Na₂Li₂Zn₂Se₃S in Cm by PBEsol => mean separation ⟨d⟩ between selenium and its 4 closest neighbors 2.477 Å, mean separation ⟨d⟩ between sulfur and its 4 closest neighbors 2.462 Å
Cu₂CdSnSeS₃ in Cm by r2SCAN => mean separation ⟨d⟩ between selenium and its 4 closest neighbors 2.525 Å, mean separation ⟨d⟩ between sulfur and its 4 closest neighbors 2.402 Å
Cs₂NaLiTeSe in I2₁2₁2₁ by r2SCAN => mean separation ⟨d⟩ between selenium and its 4 closest neighbors 2.848 Å
LiCuGa2Se3S in Cm by HSE06 => mean separation ⟨d⟩ between selenium and its 4 closest neighbors 2.447 Å, mean separation ⟨d⟩ between sulfur and its 4 closest neighbors 2.329 Å
AgHg₂GaSeS₃ in Cm by r2SCAN => mean separation ⟨d⟩ between selenium and its 4 closest neighbors 2.602 Å, mean separation ⟨d⟩ between sulfur and its 4 closest neighbors 2.499 Å
Mg2CdZnTeSe3 in Pmm2 by r2SCAN => mean separation ⟨d⟩ between selenium and its 4 closest neighbors 2.591 Å
Ag₂Zn₂In₂Se₅S in P1 by r2SCAN => mean separation ⟨d⟩ between selenium and its 4 closest neighbors 2.579 Å